Q: What does PBE+D3(BJ) give for W3ReS8 (#187)?
A: The formation energy from the elements is -0.82 eV per atom.

Task: estimate the PET-OMAD-S (machine-learned potential) result for TaTiCN (P3m1).
Answer: wavenumber of the lowest-lying optical phonon at the Brillouin zone centre (negative if imaginary) 162.4 cm⁻¹

Task: estimate the PBEsol result for orthorhombic PdSi (pressurized to 1.5 GPa).
Answer: density of electronic states g(E) within roughly 0.2 eV on either side of the Fermi level 0.236 states/eV per atom

Task: estimate the LDA result for ordered ZrS1.5Se0.5 (#156).
Answer: hole effective mass mh* harmonically averaged over directions 0.291 m_e

Task: estimate the PBE+U result for Mn4Pb2O9F2 (C2/m).
Answer: computed Eg sampled on the k-grid (possibly larger than the full-zone gap, set to 0 when less than 0.1 eV) 0.00 eV

Task: estimate the GFN1-xTB (tight binding) result for fluorite-type CoSi2 (#225) (+1.2% uniaxial strain parallel to [111]).
Answer: strain-induced change in total energy 0.876 meV/atom and axial stress under uniaxial loading (tensile positive) 1.665 GPa

Task: estimate the LDA result for TiMoN2 (#156).
Answer: density of electronic states g(E) within roughly 0.2 eV on either side of the Fermi level 0.440 states/eV per atom and average band velocity magnitude at EF 2.459 10⁵ m/s

Task: estimate the PBEsol result for ordered Si0.625Ge0.375 (#215) (-0.75% uniaxial strain parallel to [110]).
Answer: mass density 3.540 g/cc, mean NN distance 2.375 Å, smallest first-neighbour distance of germanium 2.396 Å, first-shell Ge bond distance (max.) 2.402 Å and mean strain normal to the load axis 0.159 %